Simulation summary

| compound | space group | system | method | remark | result |
|---|---|---|---|---|---|
| Ag4HfY | Cmmm | - | PET-OMat-S (machine-learned potential) | without LO-TO splitting | highest phonon wavenumber at q = 0 (without LO–TO splitting) 172 cm^-1 |
| W2P | I4/mcm | - | TM | - | mean density of states in a window of roughly ±0.2 eV centred on E_F 0.625 states/eV per atom |
| RhPdY2 | P4/mmm | - | DFT (LDA) | - | E_f -0.87 eV atom⁻¹ |
| Au4SrP2 | R-3m | - | DFT-PBEsol | - | min. optical phonon freq. at Γ (imag. as negative) -71.07 cm^-1 |
| Ni3Ge | P63/mmc | - | DFT-HSE06 | - | mean density of states in a window of roughly ±0.2 eV centred on E_F 0.348 states/eV per atom |
| wurtzite-kesterite ZnCu2SiS4 | - | +2% uniaxial strain along [100] | DFT-PBEsol | - | static dielectric constant 9.7 |
| MoTiN2 | P312 | - | optB88-vdW | - | theoretical bandgap 0.00 eV |
| NiMo2W | I4/mmm | - | DFT-HSE06 | - | E_f 0.34 eV atom⁻¹ |
| Te2P2S | R-3m | on the lattice of Te2As2S | HISS+SOC | - | theoretical bandgap 0.66 eV |
| Al2ZnNiSr | I4mm | - | DFT-HSE06 | without LO-TO splitting | highest phonon wavenumber at q = 0 (without LO–TO splitting) 285 cm^-1 |
| O | Cmcm | - | r²SCAN+D3(BJ) | - | min. optical phonon freq. at Γ (imag. as negative) 90.25 cm^-1 |
| PdLiKF6 | P312 | - | DFT-HSE06 | - | theoretical smallest valence-to-conduction band gap at the same k-point 4.620 eV |